Calculated properties

When rock salt AlN with Mg on 25% of the cation sites and Zr on 25% of the cation sites (stress-free, one quasi-random Al24Mg12Zr12N48 cell) is calculated with r2SCAN+rVV10, the effective coordination number of N is 5.7 and the mean bond length of N is 2.125 Å. We ran r2SCAN with a full core hole on an O atom (neighbours Ga at 1.85 Å (which has 5 O), Ga at 1.86 Å (4 O), Zn at 1.90 Å (4 O)) in amorphous In-Ga-Zn-O (In:Ga:Zn = 1:2:1) (sample 4, generated by quenching, no defect introduced, smeared by 1 eV, energy axis anchored to the peak position measured for ZnO) (remark: such values missed their lab check; a learned potential made the glass) and found that its onset of the O K-edge absorption (where the cross-section reaches 0.25 Mb) is 532.78 eV, its centroid of the O K-edge absorption (over 528 to 548 eV) is 539.11 eV, its peak energy of the O K-edge absorption (1st of 2 peaks) is 535.2 eV and its peak energy of the O K-edge absorption (2nd of 2 peaks) is 540.5 eV. We ran RPBE on interstitial Ge in CoSi2 [Fm-3m] (remark: not checked against measurements) and found that its formation energy relative to that of Ge's most stable site (extreme Co-rich limit, where a native defect costs no energy) is 3.23 eV, its formation energy relative to that of Ge's most stable site (extreme Si-rich limit, where a native defect costs no energy) is 2.92 eV and its formation energy relative to that of Ge's most stable site (chemical potentials midway between their two extremes) is 3.00 eV. When a 6-atom Mo cluster on the bare RuO2(110) surface (most stable cluster geometry obtained, surface reaction not included) is calculated with PBEsol (remark: the same calculation in r2SCAN+rVV10 missed its lab check; a much lower form may have been missed; a larger cell may hold a lower, longer shape; rests on an intact structure that is metastable against reacting with the surface; the slab's magnetism may be an artefact; the flat form may be barely stable, or a saddle; the flat form isn't level), the energy to split into adsorbed clusters of 4 and 2 atoms is 1.29 eV. When a Ca-on-Si substitution in 4H-SiC (4H, Si(k) site, charge state +1, 3 unpaired electrons, free-carrier scattering neglected, defect concentration 1 × 10²⁰ cm⁻³) is calculated with HSE06 (partly with r2SCAN force constants) + T-matrix and Boltzmann transport (remark: the same calculation in r2SCAN missed its lab check on dopants that give free carriers; leaves out scattering by the defect's spin or reorientation; from a small supercell, whose images affect the defect strongly), the mean phonon-defect scattering rate from the mass change alone (2 THz) is 0.014 ns⁻¹, the mean phonon-defect scattering rate from the mass change alone (3 THz) is 0.074 ns⁻¹, the mean phonon-defect scattering rate from the mass change alone (4 THz) is 0.27 ns⁻¹, the mean phonon-defect scattering rate from the mass change alone (6 THz) is 2.1 ns⁻¹, the mean phonon-defect scattering rate from the mass change alone (8 THz) is 17 ns⁻¹ and the mean phonon-defect scattering rate from the mass change alone (12 THz) is 19 ns⁻¹. We ran HSE06 on r2SCAN geometries on a Ga atom (bonded to 4 O at 1.83 to 1.93 Å) in underdense amorphous InGaZnO4 of density 5.53 g/cm³ (non-defective cell, melt-quench realization 3) (remark: such values missed their lab check; a learned potential made the glass; the sign means little, as η is near 1) and found that its quadrupole coupling C_Q of ⁷¹Ga is -16.4 MHz. When the gas-phase reaction Al(CH3)3 + SiCl(OSiH3)3 → Al(CH3)2Cl + Si(CH3)(OSiH3)3 (second reactant: a molecular model of a chloride; surface modeled: silica) is calculated with ωB97M-V//ωB97X-D3(BJ) (remark: not checked against measurements), the reaction enthalpy at 298 K is -82.6 kJ/mol, the Gibbs energy of reaction at 100 °C and 1 bar is -75.1 kJ/mol, the Gibbs energy of reaction at 200 °C and 1 bar is -74.1 kJ/mol, the Gibbs energy of reaction at 300 °C and 1 bar is -73.3 kJ/mol and the Gibbs energy of reaction at 400 °C and 1 bar is -72.7 kJ/mol. We ran r2SCAN+rVV10 on the band of the Si-O stretch of OH bonded to Si (mixed with the bend of OH bonded to Si; motion of the slab's own bonds; one mode per cell) at the reacting site before the step O-H* + O-Hf(NEtMe)3* → (O)2Hf(NEtMe)2* + HNEtMe (earlier: Hf(NEtMe)4 binds at O-H and loses NEtMe as HNEtMe) on amorphous SiO2 slab bearing 4.1 OH per square nanometer of surface (lateral cell size 1.5 nm²) (remark: one small patch, and a learned potential made the glass) and found that its mean length of the stretching bonds is 1.599 Å, its Cartesian force constant between the bond's two atoms (along the bond) is 30.2 eV/Å² and its share of the named motion in the band is 39 %. When an O atom (bonded to 3 Ga at 1.83 to 1.93 Å) in Ga2O3 (amorphous) (non-defective cell, melt-quench realization 4) is calculated with LAK on r2SCAN geometries (remark: such values missed their lab check; a learned potential made the glass), the quadrupole coupling C_Q of ¹⁷O is 4.52 MHz. When gaseous LaPh3 is calculated with PBE0-D3(BJ), the dipole moment is 2.36 D, the HOMO energy is -6.29 eV, the theoretical HOMO-LUMO gap is 4.77 eV, the zero-point energy is 700.2 kJ/mol, the standard entropy at 298 K is 599 J/(mol K) and the harmonic wavenumber of the strongest infrared band is 229 cm-1. We ran r2SCAN on r2SCAN+rVV10 geometries on an F atom (bonded to 3 Cu of the surface) of adsorbed atomic F on bare (111)-oriented copper surface (areal coverage of 1.14 per square nanometer) and found that its Bader charge of F (ground state) is -0.72 e, its Bader charge of F (with the core hole, counting its charge) is -0.07 e and its adsorbate's gain of Bader electrons with the core hole (which overstates the charge transfer) is 0.35. We ran r2SCAN+rVV10 on a cluster of 2 Co atoms on a single layer of 1T-HfS2 (adsorption only, no surface reaction) (remark: this method missed its lab check; rests on an intact structure that is metastable against reacting with the surface) and found that its energy of the heaped or upright form less the flat-lying form is 1.44 eV. When gaseous MoBr5 (name: molybdenum pentabromide) is calculated with CCSD(T)//ωB97X-D3(BJ) (remark: not checked against measurements; a ground state's spin is unsure), the adiabatic ionization energy is 8.75 eV. When O trapped at a vacancy of Ni in Ni3Al [Pm-3m] (O next to 4 Ni, including the vacancy's formation, O taken from O2 gas, removed Ni referred to the pure element) is calculated with r2SCAN (remark: not checked against measurements; run without spin, though r2SCAN would give the crystal moments), the solution energy (without zero-point energy) is 0.04 eV and the solution energy (with zero-point energy) is 0.06 eV. We ran CCSD(T)//ωB97X-D3(BJ) on gaseous SiFCl2 (name: dichlorofluorosilyl radical) and found that its adiabatic ionization energy is 8.12 eV and its adiabatic electron affinity is 2.79 eV. We ran transition-state theory on r2SCAN+rVV10 on methylsilane adsorbed on Cl-terminated Si(100)-(2×1), one Cl per surface dimer atom (surface cell area 1.18 nm², p = 10 Pa) (remark: not checked against measurements) and found that its log10 of the equilibrium fractional coverage by the intact molecule, ignoring reactions (250 °C) is -9.1. When the reaction [NbO(O2)(OH)(H2O)3](aq) ⇌ [NbO(O2)(OH)2(H2O)2]⁻(aq) + H⁺(aq) (ligand, in any protonation state: peroxide) is calculated with r2SCAN-D4/SMD//B3LYP-D4 with 12 explicit outer waters (remark: the same calculation in ωB97M-V/SMD missed its lab check; the method's mean absolute error on like measurements is 2.6 log units), the pKa at 25 °C is 4.6. We ran ωB97M-V/SMD//B3LYP-D4 on Ge–H bond cleavage in the germanium cluster model Ge(GeH3)3-H by OH⁻ in aqueous solution (reactants plus 3 explicit H2O, etchant conc. 1 M, direct non-adduct route) (remark: this method missed its lab check; no saddle was found, so a constrained structure stands in for it) and found that its Gibbs energy of the first transition state relative to the separated reactants (Ge-O forms and Ge-H breaks, 25 °C) is 128.1 kJ/mol. We ran r2SCAN+rVV10 on 3L MoS2 (AbA-BcB-CaC) (stacking written from the bottom layer up, anion sites capitalized, field-effect doping with two symmetric gates, 300 K electronic temperature, no relaxation upon doping) (remark: not checked against measurements) and found that its share of the carriers on layer 1 from the bottom with 3×10¹³ holes per cm² is 0.20, its share of the carriers on layer 2 from the bottom with 3×10¹³ holes per cm² is 0.51, its share of the carriers on layer 3 from the bottom with 3×10¹³ holes per cm² is 0.30, its share of the carriers on layer 1 from the bottom with 1×10¹³ holes per cm² is 0.17, its share of the carriers on layer 2 from the bottom with 1×10¹³ holes per cm² is 0.55 and its share of the carriers on layer 3 from the bottom with 1×10¹³ holes per cm² is 0.28. When the removal of one surface atom as InCl(g) on InP(110) surface carrying 12.2 adsorbed chlorine atoms per nm², with no adsorbates beforehand (lateral cell area of 1.47 nm²) is calculated with HSE06//r2SCAN+rVV10 (remark: not checked against measurements; a rebuilt layer, which a real surface needn't reach; an upper bound), the removal energy (at the easiest site found, with any ligands taken from the surface) is 1.77 eV. We ran HSE06 + Boltzmann transport with a constant mean free path on YCuSb2 [P4/nmm] (r2SCAN structure) (remark: not checked against measurements) and found that its transverse orbital magnetoresistance Δρ/ρ (averaged over three axes, with field times mean free path at 100 T nm) is 2.1 %, its transverse orbital magnetoresistance Δρ/ρ (averaged over three axes, with field times mean free path at 1000 T nm) is 61 %, its longitudinal orbital magnetoresistance Δρ/ρ (averaged over three axes, with field times mean free path at 100 T nm) is 1.5 % and its longitudinal orbital magnetoresistance Δρ/ρ (averaged over three axes, with field times mean free path at 1000 T nm) is 29 %. When Co on Si's site in zinc-blende GeSi [F-43m] is calculated with r2SCAN with HSE06 band edges (remark: less sure for a partly filled d or f shell; a charge may not be stable; this method missed its lab check), the transition level above valence band (+1/0) is 0.01 eV and the transition level below conduction band (+1/0) is 1.08 eV. We ran vdW-DF2 on MoF6 adsorbed on the clean W(110) surface (undissociated, 0.88 molecules/nm²) (remark: partly dissociated, with a bond stretched by over 18%; at best metastable, as a reacted form is lower in r2SCAN+rVV10) and found that its shortest bond from adsorbate F to surface W is 2.07 Å. When the gas-phase dissociative ionization e⁻ + SnMe(OMe)3 → SnMe(OMe)2⁺ + OCH3 + 2 e⁻ is calculated with ωB97M-V//ωB97X-D3(BJ) (remark: not checked against measurements), the thermochemical threshold energy at 0 K is 10.26 eV. We ran HSE06 on A15 Nb3Os [No. 223] (crystal structure from r2SCAN) and found that its ballistic conductance per area (across the (001) plane) is 0.637 ×10¹⁵ S/m², its ballistic conductance per area (across the (110) plane) is 0.689 ×10¹⁵ S/m² and its ballistic conductance per area (across the (111) plane) is 0.721 ×10¹⁵ S/m². We ran LDA on wurtzite-type AlN with zinc substituted on 8.33% and titanium on 8.33% of the cation sites ((0001) monodomain film, in-plane biaxial strain +3%, a single quasi-random Al40Zn4Ti4N48 configuration) (remark: not checked against measurements) and found that its piezoelectric constant e33 is 2.83 C/m², its piezoelectric constant e31 is -0.50 C/m², its piezoelectric constant e15 is -0.13 C/m² and its piezoelectric constant e31,f of a clamped film is -2.01 C/m². When an isolated system of one neutral cesium atom and one neutral platinum atom (lowest-energy electronic solution found, vs. two non-interacting atoms) is calculated with scalar-relativistic ωB97M-V (remark: not checked against measurements; lacks spin-orbit coupling, which matters here), the interaction energy (1.2 Å apart) is 137.7 eV, the interaction energy (1.3 Å apart) is 87.26 eV, the interaction energy (1.4 Å apart) is 55.17 eV, the interaction energy (1.5 Å apart) is 34.47 eV, the interaction energy (1.6 Å apart) is 21.00 eV and the interaction energy (1.8 Å apart) is 6.544 eV. We ran PBE0-D3(BJ)//ωB97X-D3(BJ) on the gas-phase silylation Cu(acac)2 + SiH4 → Cu(SiH3)(acac) + Hacac (Hacac: acetylacetone (enol), acac: acetylacetonate) (remark: not checked against measurements) and found that its reaction enthalpy at 298 K is 111.4 kJ/mol. We ran LAK on r2SCAN geometries on an In atom (bonded to 6 O; 3.34 Å from the defect) at interstitial H (charge -1; as a hydroxyl; nearest metals Ga at 2.4 Å, In at 2.6 Å, In at 2.6 Å, Ga at 2.8 Å and In at 2.9 Å) in a-InGaO (In:Ga = 2:1) (remark: such values missed their lab check, which had only other elements; a learned potential made the glass; metals trap two of the electrons, and in HSE06 such forms are almost never as stable as charge +1) and found that its quadrupole coupling C_Q of ¹¹⁵In is 182 MHz. When a Ga atom (bonded to 6 O at 1.92 to 2.25 Å) in a-InGaO (In:Ga = 3:1) (non-defective cell, melt-quench realization 4) is calculated with r2SCAN (remark: such values missed their lab check; a learned potential made the glass; the sign means little, as η is near 1), the quadrupole coupling C_Q of ⁷¹Ga is -8.1 MHz and the field-gradient asymmetry η is 0.95. We ran PBEsol ΔSCF on HSE06 geometries on a C atom (bonded to 1 C at 1.67 Å and 3 Si at 1.93 to 1.94 Å; bonded to the added C; 5.9 Å into the 4H-SiC from the interface at the C face (000-1) of 4H-SiC) at C on Si's site (charge 0; 6.4 Å into the 4H-SiC from the interface at the C face (000-1) of 4H-SiC) in a stack of SiO2/4H-SiC stack with (0001) and (000-1) interfaces (remark: atoms' shifts narrowly missed their lab check; one small model of the interface) and found that its core-level C 1s binding-energy shift (relative to the mean line inside the 4H-SiC without the defect) is 0.64 eV, its initial-state part of the C 1s shift (relative to the mean line inside the 4H-SiC without the defect) is 0.77 eV and its final-state (screening) part of the C 1s shift (relative to the mean line inside the 4H-SiC without the defect) is -0.13 eV. When CrB-type ZrAl [Cmcm] is calculated with r2SCAN (remark: not checked against measurements), the ballistic conductance per area (across the (001) plane) is 0.411 ×10¹⁵ S/m², the ballistic conductance per area (across the (100) plane) is 0.813 ×10¹⁵ S/m², the ballistic conductance per area (across the (010) plane) is 0.402 ×10¹⁵ S/m², the ballistic conductance per area (across the (110) plane) is 0.789 ×10¹⁵ S/m², the ballistic conductance per area (across the (101) plane) is 0.712 ×10¹⁵ S/m² and the ballistic conductance per area (across the (011) plane) is 0.411 ×10¹⁵ S/m².